Computed values

HISS run on KAg2PSe4 (I-42m), (100) surface, 10.3 Å film finished: VBM depth below vacuum = 5.58 eV
WC run on Y4SiGeS2 (I-4m2) finished: DOS within ~0.4 eV of EF = 0.268 states/eV per atom
PBEsol run on InCu3Au4 (C2/m), neutral Au antisite on the In site, 32-atom supercell, referenced to the pure elements (remark: doubtful: it relaxed to a cell whose proportions differ from the given one's by over 8%) finished: defect formation energy = 0.42 eV
PBEsol run on Cr3Si-type PtTi3, Ti-site Re, site fraction 1/24 finished: ΔE_sub = -0.17 eV
HSE12s run on Sr2MnO3F (P4/nmm), (100) surface, 3.8 Å film (remark: not the ground state) finished: maximum local spin moment = 3.448 Bohr magnetons
r2SCAN+D3(BJ)-ATM run on SnCdO2 (P21/m) finished: calculated Eg^dir = 1.483 eV
SevenNet-l3i5 (machine-learned potential) run on Ta2CN (Cmc21), O substituting for N, 1 in 8 finished: ΔE_sub = -1.04 eV
LDA run on MoK2O2S2 (C2/c), S-site Te, site fraction 1/8 (remark: doubtful: it includes the strain energy of another functional's geometry) finished: ΔE_sub = 1.33 eV
r2SCAN+SOC run on Ta5HfN6 (P-3m1), Hf-site Sn, site fraction 1/4 finished: DOS within ~0.4 eV of EF = 0.290 states/eV per atom
r2SCAN run on Cu3AsS4 (P-43m), Se substituting for S, 1 in 16 finished: lattice parameter a = 5.276 Å, average nearest-neighbor distance at the 4-coordinate dopant site = 2.399 Å, atomic volume change ΔΩ/Ω0 = 1.104 %
LDA run on Ag3Zr3S8 (R-3m), Ag-site Li (6-fold site), site fraction 1/6 (remark: doubtful: it includes the strain energy of another functional's geometry) finished: ΔE_sub = -2.32 eV
r2SCAN run on VTa2Si2 (P4/mbm) finished: lattice parameter a = 6.460 Å, c-axis length = 3.554 Å
MACE-MPA-0 (machine-learned potential) run on FePd3 (I4/mmm), neutral Pd vacancy (site 3 of 3), 32-atom cell, Pd-rich finished: defect formation energy = 1.30 eV
HSE06 run on AuCa2O2Br (R-3m) finished: volume per atom = 20.0 Å³/atom
SevenNet-0 (machine-learned potential) run on ZnPdYGe2 (I-4m2), neutral Zn-site vacancy, 25-atom supercell, referenced to the pure elements finished: defect formation energy = -0.05 eV
HSE06 run on (110) CuNi3 surface (P4/mmm), 3.5 Å thick film (remark: doubtful: the run may have ended in a false, metastable or unconverged electronic or spin state) finished: DOS within ~0.2 eV of EF = 0.263 states/eV per atom, spin polarisation in the vicinity of the Fermi level = -4.50 %, maximum local spin moment = 0.899 Bohr magnetons
r2SCAN run on Rh9La3B2Ge (P-3m1), neutral Rh-site vacancy (10-fold site), 30-atom supercell (remark: doubtful: the result may have an error that comes from the set-up or the analysis) finished: mean outward relaxation of the nearest neighbours around the defect = -0.245 Å
r2SCAN run on BaSc2Pt2 (I4/mmm), neutral Sc-on-Pt antisite, 25-atom cell finished: DOS within ~0.4 eV of EF = 0.910 states/eV per atom
HISS run on (001) GaS surface (Pnnm), 10.9 Å thick film (remark: doubtful: it includes the strain energy of another functional's geometry) finished: surface formation energy = 0.65 J/m2
HSE03 run on Mg5Sr (P4/mmm), neutral Mg-site vacancy (site 2 of 3), 54-atom supercell finished: DOS within ~0.4 eV of EF = 0.445 states/eV per atom
PBEsol run on Au2Y7Te2 (Imm2), Au-site Al, site fraction 1/6 finished: DOS within ~0.4 eV of EF = 0.967 states/eV per atom
WC run on AlCo4La (P-6m2), La-site Ba, site fraction 1/6 finished: DOS within ~0.4 eV of EF = 1.186 states/eV per atom, spin polarisation in the vicinity of the Fermi level = -56.57 %, total spin moment per cell = 24.33 Bohr magnetons, maximum local spin moment = 1.395 Bohr magnetons
PBEsol run on ordered AlP0.625Sb0.375 (Amm2), neutral P-site vacancy (site 1 of 4), 32-atom supercell (remark: doubtful) finished: total spin moment per cell = 0.329 Bohr magnetons, maximum local spin moment = 0.040 Bohr magnetons
HSE06 run on (110) L-Mg2NF surface, 8.9 Å thick film finished: average nearest-neighbor distance ⟨dNN⟩ = 1.974 Å, slab thickness d between the centres of the outermost atoms = 7.231 Å, minimum interatomic distance = 1.931 Å
HSE06 run on (010) ordered PbSe0.6Te0.4 surface (Immm), 9.4 Å thick film finished: electron affinity (EA) = 3.64 eV
HISS run on CoTeO3 (Pnma), (001) surface, 7.9 Å film (remark: not the ground state) finished: VBM depth below vacuum = 7.05 eV
HSE06 run on Ni3Co5Ru2 (P3m1) (remark: doubtful) finished: formation energy from the elements = 0.02 eV atom⁻¹
r2SCAN run on NbVSr2O6 (C2/m), Sr-site La, site fraction 1/6 finished: DOS within ~0.4 eV of EF = 0.190 states/eV per atom, spin polarisation in the vicinity of the Fermi level = 91.57 %, total spin moment per cell = 7 Bohr magnetons, maximum local spin moment = 1.793 Bohr magnetons
PBEsol run on AlZr4N2 (Cmcm) finished: formation energy from the elements = -1.28 eV atom⁻¹
PBEsol+U run on (010) Cr2O3 surface (Immm), 7.7 Å thick film (remark: not the ground state) finished: maximum local spin moment = 3.000 Bohr magnetons
vdW-DF-C09 run on Sn5Pd2La4 (C2/m) finished: DOS within ~0.4 eV of EF = 0.531 states/eV per atom
r2SCAN run on AlTa2C MAX phase, Al-site Pb, site fraction 1/8 finished: DOS within ~0.4 eV of EF = 0.327 states/eV per atom